Computed values

NaLiNb2O4 (P-3m1) (1 + 1 superlattice) was studied in PET-MAD-S 1.6 (machine-learned potential), where its Voigt–Reuss–Hill shear modulus equals 93.23 GPa, its Hill-averaged Young's modulus equals 227.6 GPa, its max. Γ phonon freq. (computed cell) equals 651.9 cm-1, its isotropic Poisson ratio (VRH) equals 0.221, its polycrystalline P-wave velocity equals 6.776 km/s and its polycrystalline transverse sound velocity equals 4.056 km/s.